| Crystal | Space group | Method | Result |
|---|---|---|---|
| BaCu2GeS4 | I-42m | DFT (r2SCAN) | EFG Vzz (S) 12.6 ×10²¹ V/m²; electric field gradient asymmetry η at the sulfur nucleus 0.90; unsigned quadrupole coupling constant (QCC) of S 21.2 MHz; frequency of the uppermost S NQR line 11.9 MHz |
| tetragonal PdAgAl2 | P4/mmm | DFT (r2SCAN) | EFG Vzz (Pd) 1.22 ×10²¹ V/m²; electric field gradient asymmetry η at the palladium nucleus 0.00; unsigned quadrupole coupling constant (QCC) of Pd 19.5 MHz; frequency of the uppermost Pd NQR line 5.86 MHz; EFG Vzz (Ag) -0.72 ×10²¹ V/m²; electric field gradient asymmetry η at the silver nucleus 0.00 |
| rhombohedral VSeS | R-3m | r2SCAN+rVV10 | EFG Vzz (S) -2.25 ×10²¹ V/m²; electric field gradient asymmetry η at the sulfur nucleus 0.00; unsigned quadrupole coupling constant (QCC) of S 3.78 MHz; frequency of the uppermost S NQR line 1.89 MHz |
| tetragonal Mg2RhAu | P4/mmm | DFT (r2SCAN) | EFG Vzz (Mg) 0.39 ×10²¹ V/m²; electric field gradient asymmetry η at the magnesium nucleus 0.00; unsigned quadrupole coupling constant (QCC) of Mg 1.90 MHz; frequency of the uppermost Mg NQR line 0.569 MHz; EFG Vzz (Rh) 1.46 ×10²¹ V/m²; electric field gradient asymmetry η at the rhodium nucleus 0.00 |